Computed values

When the reaction AlH3(N(CH3)3)* → AlH3* + N(CH3)3* on Al-terminated θ-CuAl2(001) precovered with 8.2 Cl per nm² (1.46 nm² cell) is calculated with harmonic transition-state theory on r2SCAN+rVV10//rev-vdW-DF2 (remark: the same calculation in rev-vdW-DF2 missed its lab check on clean surfaces' barriers; the surface itself rearranges; any barrier to entering the layer is left out; no saddle, and the path may rise further; may be too fast, as any rise to the separated fragments isn't counted), the decadic logarithm of the reactive sticking coefficient at 300 °C in the absence of blocking by the layer is 0.0.

When the elementary step MoOCl4* → MoOCl3* + Cl* on CH3-covered Mo(110) with 7.1 preadsorbed CH3 per nm² (1.12 nm² cell) is calculated with harmonic transition-state theory on r2SCAN+rVV10//rev-vdW-DF2 (remark: the same calculation in rev-vdW-DF2 missed its lab check on clean surfaces' barriers; the barrier may be too high, as the path starts above the reactants' lowest state; the layer rearranges into a higher form than its reference, and a lower one may exist; may be too fast, as any rise to the separated fragments isn't counted), the decadic logarithm of the reactive sticking coefficient at 300 °C in the absence of blocking by the layer is 0.0.